Simulation summary

Formula	System	Method	Result
rhombohedral GeTe	+3% (11-20) biaxial strain, out-of-plane dimension fixed	PBE0@PBE	calculated minimum direct band gap 1.483 eV
cuprite (Cu<sub>2</sub>O)	-	GGA-PBEsol	lowest zone-centre optic mode frequency (negative when imaginary) 64.55 1/cm